Compound, Case, Theory, Remark, Smallest-magnitude principal value of the ¹⁷⁷Hf hyperfine tensor [MHz], Hafnium-177 hyperfine interaction tensor eigenvalue with the middle absolute value [MHz], ¹⁷⁷Hf principal hyperfine coupling constant (largest in magnitude) [MHz]
ferroelectric orthorhombic HfO2, "W dopant on a Hf site (W_Hf), charge -3, spin 1/2, about C1 symmetry, nucleus: Hf with 7 O at 2.04 to 2.51 Å, 2.94 Å from the atom with the most spin", hybrid DFT (HSE06), hardly checked against measurements for such a metal; the electron may be partly the host's own; the isotropic part lacks core polarization, -11.3, -13.2, -13.9